formula & system & method & remark & D_H/D_D at 100 °C & D_H/D_D at 400 °C \\
\hline
interstitial H in amorphous In-Ga oxide (In:Ga = 1:1) & 180-atom sample no. 5 & r2SCAN + transition-state theory & a learned potential made the glass; not checked against measurements & 2.6 & 1.4 \\